We ran r2SCAN+rVV10 on the (010) surface of K2PdBi2 (Cmcm) and found that its surface energy is 0.27 J/m2.